First-principles data

When the (001) surface of scheelite-type NaO4I (I41/a) (8.8 Å film) is calculated with SCAN, the E_vac − E_VBM is 8.71 eV.